Calculated properties

1. gaseous As(OEt)3, name: triethoxyarsine: binary-encounter-Bethe (BEB) theory on G0W0 levels//ωB97X-D3(BJ) (remark: not checked against measurements) electron energy at the peak of the ionization cross section 78 eV
2. gaseous ZnCl2(PMe3), name: dichloro(trimethylphosphine)zinc: binary-encounter-Bethe (BEB) theory on G0W0 levels//ωB97X-D3(BJ) (remark: not checked against measurements) electron energy at the peak of the ionization cross section 72 eV